ZnSnO<sub>3</sub> (space group C2/m, #12)
functional: r²SCAN
theoretical VBM–CBM gap: 2.1 eV
expt.: ZnSnO3 (phase not stated): band gap = 3.5 eV (1e+20 carriers per cm³)

ordered Mg<sub>0.75</sub>Zn<sub>0.25</sub>O (space group P4/mmm, #123)
functional: PBEsol
heat of formation: -2.5 eV per atom